DFT results

triclinic IrTe2, r2SCAN-optimized geometry with lattice parameters a < b < c by PBEsol (remark: without dispersion, so weakly bound layers or chains may lie too far apart) → mean Fermi velocity vF 5.74 ×10⁵ m/s
NiLaBN (space group P4/nmm), crystal structure from r2SCAN by r2SCAN → mean Fermi velocity vF 5.31 ×10⁵ m/s
Ga2Hf (space group I41/amd), crystal structure from r2SCAN by PBEsol → mean Fermi velocity vF 6.09 ×10⁵ m/s
MgBaSi (space group P4/nmm), crystal structure from r2SCAN by HSE06 (remark: its Fermi surface is small, so slight doping could change this greatly) → mean Fermi velocity vF 4.85 ×10⁵ m/s
PtCaSi (space group Pnma), geometry optimized at the r²SCAN level, axis convention b < a < c by HSE06 → mean Fermi velocity vF 6.78 ×10⁵ m/s
In2Sr (space group P63/mmc), crystal structure from r2SCAN by r2SCAN → mean Fermi velocity vF 5.76 ×10⁵ m/s
CsCl-type RhMg (space group Pm-3m), crystal structure from r2SCAN by PBEsol → mean Fermi velocity vF 7.56 ×10⁵ m/s
La2MgCu2 (space group P4/mbm), r2SCAN structure by r2SCAN → mean Fermi velocity vF 3.66 ×10⁵ m/s
Cu4KSe3 (space group P4/mmm), crystal structure from r2SCAN by r2SCAN + SOC → mean Fermi velocity vF 3.31 ×10⁵ m/s
Ga2Cd2Sr (space group I4/mmm), crystal structure from r2SCAN by LAK → mean Fermi velocity vF 9.65 ×10⁵ m/s
Co2ZrSi2 (space group I4/mmm), crystal structure from r2SCAN by r2SCAN → mean Fermi velocity vF 5.16 ×10⁵ m/s
BiBa2Sb2 (space group Immm), r2SCAN-optimized geometry with lattice parameters a < b < c by HSE06 (remark: without dispersion, so weakly bound layers or chains may lie too far apart) → mean Fermi velocity vF 8.25 ×10⁵ m/s
Lu5Si3 (space group P63/mcm), crystal structure from r2SCAN by r2SCAN → mean Fermi velocity vF 3.26 ×10⁵ m/s
Pt2CuAl (space group P4/mmm), r2SCAN structure by PBEsol → mean Fermi velocity vF 7.21 ×10⁵ m/s
V2Nb4Si5 (space group Ibam), r2SCAN-optimized geometry with lattice parameters c < a < b by HSE06 → mean Fermi velocity vF 3.47 ×10⁵ m/s
Pt3Lu5 (space group P63/mcm), crystal structure from r2SCAN by HSE06 → mean Fermi velocity vF 3.59 ×10⁵ m/s
NiLuGe (space group Pnma), geometry optimized at the r²SCAN level, axis convention b < a < c by HSE06 → mean Fermi velocity vF 6.04 ×10⁵ m/s
Ti4P3 (space group I-43d), crystal structure from r2SCAN by HSE06 → mean Fermi velocity vF 3.89 ×10⁵ m/s
In2PtLi (space group Fm-3m), crystal structure from r2SCAN by r2SCAN → mean Fermi velocity vF 12.7 ×10⁵ m/s
Zr5CSb3 (space group P63/mcm), crystal structure from r2SCAN by HSE06 → mean Fermi velocity vF 2.94 ×10⁵ m/s
Pt9Cu3B5 (space group P-62m), r2SCAN structure by LAK → mean Fermi velocity vF 5.04 ×10⁵ m/s
AuTe2Cl (space group Cmcm), r2SCAN structure, axes a < c < b by HSE06 (remark: without dispersion, so weakly bound layers or chains may lie too far apart; its Fermi surface is small, so slight doping could change this greatly) → mean Fermi velocity vF 5.34 ×10⁵ m/s
Ta2Si (space group I4/mcm), crystal structure from r2SCAN by PBEsol → mean Fermi velocity vF 4.12 ×10⁵ m/s
Ni3Ti-type Pt3Hf, crystal structure from r2SCAN by PBEsol → mean Fermi velocity vF 5.67 ×10⁵ m/s